DFT results

Task: estimate the rev-vdW-DF2 result for Ir(EtCp)(cod) adsorbed on Ir(211) (cod: 1,5-cyclooctadiene).
Answer: shortest bond from adsorbate Ir to surface Ir 2.69 Å, shortest bond from adsorbate C to surface Ir 2.07 Å, longest C-C bond length within the adsorbate 1.54 Å and longest Ir-C bond length within the adsorbate 2.22 Å